Computed values

monoclinic Ni$_{3}$RuGeSi$_{3}$ [Pm]
functional: LAK
remark: doubtful: it includes the strain energy of another functional's geometry
enthalpy of formation: -0.35 eV per atom

BaZrIn6 [P4/mmm]
functional: PET-OMat-S (machine-learned potential)
enthalpy of formation: -0.24 eV per atom

Hf4Ir7Co [C2/m]
functional: BLYP
remark: doubtful: it includes the strain energy of another functional's geometry
enthalpy of formation: -0.63 eV per atom

monoclinic Sb$_{2}$As$_{2}$Se$_{3}$Te$_{3}$ [Pm]
functional: r2SCAN+D3(BJ)
remark: doubtful: it includes the strain energy of another functional's geometry
enthalpy of formation: -0.08 eV per atom

orthorhombic ordered Hf$_{0.25}$Ti$_{0.75}$Si [Pmn2$_{1}$], 20% unlike-species pairs, Pmn21 ordering
functional: MACE-MPA-0 (machine-learned potential)
enthalpy of formation: -0.78 eV per atom

NaBi2NbO6 [P4mm]
functional: LDA
enthalpy of formation: -2.00 eV per atom

rhombohedral Li$_{2}$HN [R3m]
functional: LDA
remark: doubtful: it includes the strain energy of another functional's geometry
enthalpy of formation: -0.63 eV per atom
measured: Li2HN (cubic): formation enthalpy -221 kJ/mol (298 K)

trigonal ordered Sn$_{0.5}$Ge$_{0.25}$Si$_{0.25}$ [P3m1]
functional: LAK
enthalpy of formation: 0.13 eV per atom

Al3PAs2 [Imm2]
functional: PBEsol
enthalpy of formation: -0.48 eV per atom

NbTaS$_{2}$Se$_{2}$, sheet
functional: SevenNet-0 (machine-learned potential)
enthalpy of formation: -0.95 eV per atom

FeSbSe4 [P-6m2]
functional: PET-OMat-S (machine-learned potential)
remark: doubtful: it includes the strain energy of another functional's geometry
enthalpy of formation: -0.01 eV per atom

rhombohedral ordered Ta$_{0.75}$Nb$_{0.25}$Co$_{2}$ [R3m], ferromagnetic
functional: RPBE
remark: doubtful: it includes the strain energy of another functional's geometry
enthalpy of formation: -0.17 eV per atom

tetragonal MoCrC$_{2}$ [P4/mmm]
functional: revPBE
enthalpy of formation: 0.10 eV per atom

rhombohedral AlB$_{5}$N$_{6}$ [R32]
functional: PET-OMat-S (machine-learned potential)
remark: doubtful: it includes the strain energy of another functional's geometry
enthalpy of formation: -1.11 eV per atom

Mg2SeS [P4/mmm]
functional: PET-OMat-S (machine-learned potential)
enthalpy of formation: -1.31 eV per atom

trigonal Ga$_{2}$NP [P3m1]
functional: PBEsol
remark: doubtful: it includes the strain energy of another functional's geometry
enthalpy of formation: -0.24 eV per atom

monoclinic ordered WSe$_{1.5}$S$_{0.5}$ [Cm]
functional: LDA
remark: doubtful: it includes the strain energy of another functional's geometry
enthalpy of formation: -0.71 eV per atom

orthorhombic V$_{2}$NaO$_{5}$ [Pmmn], Pmmn before relaxation
functional: r2SCAN
enthalpy of formation: -2.59 eV per atom

hexagonal Ni$_{6}$ZrGe$_{3}$Si$_{3}$ [P$\bar{6}$m2]
functional: PBE
enthalpy of formation: -0.43 eV per atom

CoAg [R-3m]
functional: PET-OMat-S (machine-learned potential)
enthalpy of formation: 0.43 eV per atom

monoclinic Bi$_{3}$Pt$_{2}$P [P2$_{1}$]
functional: PET-OMAD-S (machine-learned potential)
enthalpy of formation: -0.26 eV per atom

Sn4S6SeTe [P3m1]
functional: rev-vdW-DF2
remark: doubtful: it includes the strain energy of another functional's geometry
enthalpy of formation: -0.13 eV per atom

monoclinic ordered Sn$_{0.75}$Ge$_{0.25}$O$_{2}$ [P2]
functional: revPBE
remark: doubtful: it includes the strain energy of another functional's geometry
enthalpy of formation: -1.40 eV per atom

Sr2VSbO6 [P4/mmm]
functional: PBE
enthalpy of formation: -2.27 eV per atom

Ti4Co5Ni [P4/mmm]
functional: RPBE
remark: doubtful: it includes the strain energy of another functional's geometry
enthalpy of formation: -0.26 eV per atom

orthorhombic Zr$_{2}$PbSnO$_{6}$ [Pmm2]
functional: r2SCAN
remark: doubtful: it includes the strain energy of another functional's geometry
enthalpy of formation: -2.70 eV per atom

Sr2CuO3 [Immm]
functional: MACE-MPA-0 (machine-learned potential)
enthalpy of formation: -2.22 eV per atom

Tm12Fe2Pb3 [I4/mmm]
functional: PBE
enthalpy of formation: -0.23 eV per atom

rhombohedral GaYO$_{3}$ [R$\bar{3}$c]
functional: MACE-MPA-0 (machine-learned potential)
enthalpy of formation: -2.79 eV per atom

orthorhombic Hf$_{2}$SrCaO$_{6}$ [Pmm2]
functional: PBE
enthalpy of formation: -3.26 eV per atom

TiMoRu2 [P4/mmm]
functional: AM05
enthalpy of formation: -0.26 eV per atom

Cd3SnSe3Te [P3m1]
functional: PET-OMAD-S (machine-learned potential)
enthalpy of formation: -0.40 eV per atom